Simulation summary

[r2SCAN] NaZrPO5 (No. 15): density = 3.647 g/cc, average nearest-neighbor distance = 1.737 angstrom, lattice parameter a = 6.946 angstrom, lattice parameter b = 8.746 angstrom, cell length c = 7.461 angstrom, interaxial angle β in the conventional cell = 115.2 °
[r2SCAN] Zr3Pt4P4 (No. 121): density = 9.145 g/cc, average nearest-neighbor distance = 2.559 angstrom, lattice parameter a = 6.024 angstrom, cell length c = 11.79 angstrom, mean first-shell distance at the P site = 2.720 angstrom
[r2SCAN] CoSi (Pnma): density = 6.366 g/cc, average nearest-neighbor distance = 2.265 angstrom, lattice parameter a = 5.249 angstrom, lattice parameter b = 2.892 angstrom, cell length c = 5.981 angstrom, average distance from the Co site to its 10 nearest neighbors = 2.481 angstrom; vs observed: CoSi (cubic, P213): density 6.65 g/cm³
[r2SCAN] CdHg3Te4 (I-42m): density = 7.161 g/cc, average nearest-neighbor distance = 2.844 angstrom, lattice parameter a = 6.572 angstrom, cell length c = 13.15 angstrom, average distance from the Cd site to its 4 nearest neighbors = 2.841 angstrom
[r2SCAN] ordered La2Si1.5Ge0.5O7 (No. 6): density = 4.693 g/cc, average nearest-neighbor distance = 1.779 angstrom, lattice parameter a = 5.163 angstrom, lattice parameter b = 8.695 angstrom, cell length c = 7.669 angstrom, interaxial angle β in the conventional cell = 105.8 °
[HSE06] silver niobium oxide (No. 99): density = 6.622 g/cc, average nearest-neighbor distance = 2.057 angstrom, lattice parameter a = 3.922 angstrom, cell length c = 4.056 angstrom, average distance from the Ag site to its 4 nearest neighbors = 2.678 angstrom; vs observed: AgNbO3 (perovskite type): density 6.782 g/cm³ (X-ray cell volume)
[PBEsol] Y3Fe2Hg (No. 123) (remark: not the ground state): density = 7.789 g/cc, average nearest-neighbor distance = 2.949 angstrom, lattice parameter a = 3.406 angstrom, cell length c = 10.64 angstrom, average distance from the Hg site to its 14 nearest neighbors = 3.320 angstrom
[HSE06+D3] PF5 (P63/mmc): density = 2.542 g/cc, average nearest-neighbor distance = 1.552 angstrom, minimum first-shell coordination distance d_min of F = 1.534 angstrom, maximum distance from F to its first-shell neighbors = 1.588 angstrom
[r2SCAN] IrCo2Al2Ga (No. 139): density = 9.850 g/cc, average nearest-neighbor distance = 2.480 angstrom, lattice parameter a = 4.120 angstrom, cell length c = 17.23 angstrom, mean nearest-neighbour (NN) distance of aluminum for a coordination number of 14 = 2.670 angstrom, mean nearest-neighbour (NN) distance of gallium for a coordination number of 14 = 2.696 angstrom
[r2SCAN] Nb2Se5 (No. 15): density = 5.475 g/cc, average nearest-neighbor distance = 2.427 angstrom, lattice parameter a = 15.74 angstrom, lattice parameter b = 6.607 angstrom, cell length c = 6.996 angstrom, interaxial angle β in the conventional cell = 104.5 °
[r2SCAN] ZrSn (P4/mmm): density = 7.815 g/cc, average nearest-neighbor distance = 3.129 angstrom, lattice parameter a = 3.228 angstrom, cell length c = 4.280 angstrom, average distance from the Sn site to its 12 nearest neighbors = 3.162 angstrom
[r2SCAN+rVV10] Mo2TiS5Se (No. 8): density = 4.656 g/cc, average nearest-neighbor distance = 2.400 angstrom, lattice parameter a = 13.22 angstrom, lattice parameter b = 3.265 angstrom, cell length c = 8.456 angstrom, interaxial angle β in the conventional cell = 110.5 °
[r2SCAN] YAgTiS4 (No. 74): density = 4.003 g/cc, average nearest-neighbor distance = 2.496 angstrom, lattice parameter a = 7.317 angstrom, lattice parameter b = 7.834 angstrom, cell length c = 10.79 angstrom, average distance from the Ti site to its 6 nearest neighbors = 2.467 angstrom
[r2SCAN] CaLa2PtN (No. 123): density = 7.436 g/cc, average nearest-neighbor distance = 2.620 angstrom, lattice parameter a = 5.035 angstrom, cell length c = 4.643 angstrom, average distance from the Pt site to its 12 nearest neighbors = 3.469 angstrom
[r2SCAN] K2AuCuTe2 (No. 12): density = 4.580 g/cc, average nearest-neighbor distance = 2.858 angstrom, lattice parameter a = 15.83 angstrom, lattice parameter b = 5.155 angstrom, cell length c = 5.276 angstrom, interaxial angle β in the conventional cell = 90.07 °
[r2SCAN] MgGa2 (R32): density = 4.901 g/cc, average nearest-neighbor distance = 2.906 angstrom, lattice parameter a = 5.231 angstrom, cell length c = 14.05 angstrom, average distance from the Ga site to its 12 nearest neighbors = 2.969 angstrom
[r2SCAN] Ta2VGeSi5 (C2): density = 8.181 g/cc, average nearest-neighbor distance = 2.543 angstrom, lattice parameter a = 4.711 angstrom, lattice parameter b = 8.274 angstrom, cell length c = 6.519 angstrom, interaxial angle β in the conventional cell = 90.12 °
[r2SCAN] Ag2Rh3Zn (No. 123): density = 10.98 g/cc, average nearest-neighbor distance = 2.680 angstrom, lattice parameter a = 2.764 angstrom, cell length c = 11.68 angstrom, average distance from the Rh site to its 12 nearest neighbors = 2.762 angstrom
[r2SCAN] YSn3Sb4 (No. 221): density = 6.503 g/cc, average nearest-neighbor distance = 3.099 angstrom, lattice parameter a = 6.197 angstrom, mean nearest-neighbour (NN) distance of tin for a coordination number of 6 = 3.099 angstrom, mean nearest-neighbour (NN) distance of yttrium for a coordination number of 6 = 3.099 angstrom
[r2SCAN] Cs4CuAu2Ag (No. 25): density = 5.567 g/cc, average nearest-neighbor distance = 3.110 angstrom, lattice parameter a = 4.918 angstrom, lattice parameter b = 5.288 angstrom, cell length c = 12.58 angstrom, mean nearest-neighbour (NN) distance of gold for a coordination number of 2 = 2.684 angstrom
[r2SCAN] HfSn3Zr4N2 (No. 69): density = 7.912 g/cc, average nearest-neighbor distance = 2.424 angstrom, lattice parameter a = 8.675 angstrom, lattice parameter b = 8.894 angstrom, cell length c = 10.09 angstrom, average distance from the Sn site to its 2 nearest neighbors = 2.470 angstrom
[r2SCAN] TiV3C4 (No. 221): density = 5.606 g/cc, average nearest-neighbor distance = 2.096 angstrom, lattice parameter a = 4.192 angstrom, mean nearest-neighbour (NN) distance of titanium for a coordination number of 6 = 2.096 angstrom, mean nearest-neighbour (NN) distance of vanadium for a coordination number of 6 = 2.096 angstrom
[r2SCAN] Sr2PtAl2Ga (P-6m2): density = 5.296 g/cc, average nearest-neighbor distance = 2.800 angstrom, lattice parameter a = 4.304 angstrom, cell length c = 9.654 angstrom, average distance from the Pt site to its 3 nearest neighbors = 2.485 angstrom
[r2SCAN] Nb6BiSb (No. 200): density = 9.820 g/cc, average nearest-neighbor distance = 2.711 angstrom, lattice parameter a = 5.316 angstrom, mean nearest-neighbour (NN) distance of antimony for a coordination number of 12 = 2.964 angstrom, mean nearest-neighbour (NN) distance of bismuth for a coordination number of 12 = 2.979 angstrom